First-principles data

| Compound | Symmetry | System | Method | Remark | Result |
|---|---|---|---|---|---|
| ZrGeO4 | #88 | Ge-site P, site fraction 1/10 | DFT-PBEsol | - | net spin moment of the cell 1 μB; largest spin moment on one atom 0.192 μB |
| wurtzite GaP | - | Ga-site vanadium, site fraction 1/18 | DFT (r2SCAN) | - | net spin moment of the cell 2 μB; largest spin moment on one atom 1.776 μB |
| ZnBr2 | #137 | Zn-site Cu, site fraction 1/8 | TASK | - | net spin moment of the cell 1 μB; largest spin moment on one atom 0.501 μB |
| zircon-type YVO4 | - | vanadium-site Ga, site fraction 1/8 | BEEF-vdW | - | net spin moment of the cell 2 μB; largest spin moment on one atom 0.323 μB |
| Ru3IrCo3 | #156 | Co-site Fe (site 6 of 6), 16.7% Fe substitution | optB86b-vdW | doubtful: the result may owe much to the strain of another method's geometry | net spin moment of the cell 9.359 μB; largest spin moment on one atom 2.275 μB |
| In2Ga5As6Sb | #8 | neutral H interstitial defect, periodic cell with 42 atoms | DFT (r2SCAN) | doubtful | net spin moment of the cell 0.498 μB; largest spin moment on one atom 0.085 μB |
| Cs2GeAs2 | #72 | neutral Ge vacancy, periodic cell with 30 atoms | DFT (r2SCAN) | - | net spin moment of the cell 4 μB; largest spin moment on one atom 0.424 μB |
| NaCuMnSe2 | #8 | Se-site Br (next to 1 Cu and 3 Mn), site fraction 1/12 | DFT (r2SCAN) | - | net spin moment of the cell 1 μB; largest spin moment on one atom 4.316 μB |
| Ca2MgSi2O7 | P-421m | Au substituting for Mg, 1 in 4 | PBEsol+D3(BJ) | - | net spin moment of the cell 1 μB; largest spin moment on one atom 0.460 μB |
| LiLa2FeO6 | #148 | Fe-site Ti, site fraction 1/4 | DFT (r2SCAN) | not the ground state; doubtful: the moment doesn't fit the electron count, so bands are partly filled on this k-mesh | net spin moment of the cell 8.593 μB; largest spin moment on one atom 2.469 μB |
| tetragonal AgInS2 | - | In-site W, site fraction 1/8 | DFT-PBEsol | doubtful: the cell isn't fully relaxed | net spin moment of the cell 1.059 μB; largest spin moment on one atom 0.434 μB |
| ScTl2InBr6 | #146 | Br-site S (site 2 of 2), site fraction 1/18 | DFT (r2SCAN) | - | net spin moment of the cell 1 μB; largest spin moment on one atom 0.252 μB |
| Mg2Zn2S3Se | R3m | Cu substituting for Zn (next to 4 S), 1 in 8 | DFT (LDA) | doubtful: the moment doesn't fit the electron count, so bands are partly filled on this k-mesh | net spin moment of the cell 0.780 μB; largest spin moment on one atom 0.287 μB |
| two-layer pseudowollastonite (CaSiO3) | #15 | Si-site B (site 1 of 2), site fraction 1/6 | DFT (r2SCAN) | - | net spin moment of the cell 1 μB; largest spin moment on one atom 0.361 μB |
| hexagonal YGaO3 | #185 | Ga-site C, site fraction 1/6 | r2SCAN+rVV10 | doubtful | net spin moment of the cell 0.062 μB; largest spin moment on one atom 0.004 μB |
| Ca3RuO6 | #148 | neutral O vacancy (site 1 of 2), periodic cell with 40 atoms | AM05 | - | net spin moment of the cell 10 μB; largest spin moment on one atom 1.661 μB |
| Sr3V2O8 | R-3m | Al substituting for V, 12.5% Al | DFT (r2SCAN) | - | net spin moment of the cell 2 μB |
| MgZn5Te6 | #156 | Zn-site Au (site 2 of 5), site fraction 1/15 | revTPSS | doubtful | net spin moment of the cell 0.319 μB; largest spin moment on one atom 0.045 μB |
| In4S3Se3 | #8 | Se-site P (site 2 of 3), site fraction 1/9 | DFT (r2SCAN) | - | net spin moment of the cell 1 μB; largest spin moment on one atom 0.543 μB |
| SrHgO2 | #166 | Hg-site In, site fraction 1/7 | DFT (r2SCAN) | - | net spin moment of the cell 1 μB; largest spin moment on one atom 0.202 μB |
| CaCu3Sn4O12 | #204 | neutral Sn vacancy, periodic cell with 40 atoms | DFT (LDA) | doubtful: the run may have ended in a false, metastable or unconverged electronic or spin state | net spin moment of the cell 0.000 μB; largest spin moment on one atom 0.000 μB |
| K3ReC4N4O2 | P-1 | B substituting for C (site 1 of 2), 1 in 8 | DFT-PBEsol | - | net spin moment of the cell 1 μB; largest spin moment on one atom 0.215 μB |
| Ga7P2As2Sb3 | #8 | neutral Ga vacancy (site 6 of 7), periodic cell with 42 atoms | DFT (r2SCAN) | doubtful | net spin moment of the cell 0.333 μB; largest spin moment on one atom 0.062 μB |
| Mg2CuAs2O8 | #2 | neutral F interstitial defect, periodic cell with 26 atoms | DFT-PBEsol | - | net spin moment of the cell 1 μB; largest spin moment on one atom 0.596 μB |